Computed values

| compound | symmetry | case | experiment | functional | remark | result |
|---|---|---|---|---|---|---|
| Fe3CoNi2 | #47 | (110) surface plane, 6.2 Å thick | - | PET-OMat-S (machine-learned potential) | - | γ_surf 2.15 J/m2 |
| MgHgS2 | #115 | - | - | PBEsol | doubtful | total (electronic + ionic) dielectric constant 12.1 |
| Ti5C2N3 | #12 | (100) surface plane, 10.1 Å thick | - | optB88-vdW | - | electron work function 3.45 eV |
| CsNaCl2 | #166 | (11-20) surface plane, 11.1 Å thick | - | HSE06@PBE | - | theoretical lowest direct bandgap 5.417 eV |
| NbTaC2 | P4/mmm | - | - | PBEsol | doubtful: it includes the strain energy of another functional's geometry | formation energy from the elements -0.70 eV/atom |
| Zr2OsCu | P4/mmm | - | - | PBE | - | unit cell dimension a 3.259 Å; c-axis lattice parameter 6.631 Å |
| body-centered tetragonal ZnO | - | (100) surface plane, 5.5 Å thick | ZnO (phase not stated): electron affinity = 4.1 eV (from conduction band level relative to vacuum) | HSE06@PBE | - | CBM depth below vacuum 3.73 eV |
| GeHf5N8 | Pm | - | - | HSE06@PBE | - | theoretical largest spacing between adjacent energy levels near the Fermi level 2.444 eV; theoretical E_gap (HOMO-LUMO) 2.444 eV |
| W2CrMoO12 | #8 | two-dimensional crystal, layer count 2 | - | rVV10 | doubtful | CBM depth below vacuum 6.98 eV |
| SnGeS3 | #14 | two-dimensional crystal, layer count 2 | - | rev-vdW-DF2 | - | cleavage energy E_cl 0.37 J/m2 |
| SnPb3S2Se2 | - | sheet | - | WC | doubtful | ionization energy 4.48 eV |
| GaSBr | #59 | V_Br×, supercell size: 24 atoms, reference: pure elements | - | PBE+D3(BJ) | - | ΔE_f 2.37 eV |
| GaInSb2 | #156 | (11-20) surface plane, 8.8 Å thick | - | LDA | - | γ_surf 0.48 J/m2 |
| 6H-ZnS | - | (10-10) surface plane, 4.4 Å thick | ZnS (phase not stated): ionisation energy = 7.5 eV (photothreshold) | LDA | - | ionization energy 4.85 eV |
| Cd3SeTe2 | #44 | (010) surface plane, 20.6 Å thick | - | PET-MAD-S 1.6 (machine-learned potential) | - | γ_surf 0.28 J/m2 |
| SbGaSe2Te | #160 | - | - | PBE | doubtful: it includes the strain energy of another functional's geometry | formation energy from the elements -0.25 eV/atom |
| SrCl2 | - | thin (010)-oriented layer, thickness ≈ 13 Å, I substituted for the outermost Cl | - | revPBE+D3(BJ) | - | theoretical lowest direct bandgap 4.153 eV |
| SnGeBi4Te8 | C2/m | sheet, 2 layers | - | vdW-DF-C09 | - | ionization energy 4.99 eV |
| W4S3Se5 | #156 | Bi_Se (site 3 of 5), 1 out of 15 | - | r2SCAN+D3(BJ) | - | unit cell dimension a 3.248 Å; c-axis lattice parameter 26.02 Å; mean distance between the dopant and its 3 nearest neighbours 2.872 Å; change in cell volume per atom 1.407 % |
| Sn2CGe | R3m | In substituting for Sn (3-fold site), 1 in 14 | - | PET-OMAD-S (machine-learned potential) | - | ΔE_sub -0.14 eV |
| Ge4STe2Se | #6 | - | - | rVV10 | - | incompressibility 26 GPa |
| CoB | #62 | (001) surface plane, 7.8 Å thick | - | PBEsol | - | density of states within about 0.2 eV of the Fermi energy 0.739 states/eV per atom |
| Rh3Co2Ni | #155 | - | - | PBEsol | - | density ρ 10.95 g/cm3; avg. NN distance r_NN 2.555 Å; unit cell dimension a 4.538 Å; c-axis lattice parameter 12.38 Å; Co–neighbour distance averaged over the 12 closest atoms 2.589 Å; Ni–neighbour distance averaged over the 12 closest atoms 2.589 Å |
| FeB-type HfSi | - | (010) surface plane, 3.8 Å thick | - | PBE | doubtful | electron work function 4.09 eV |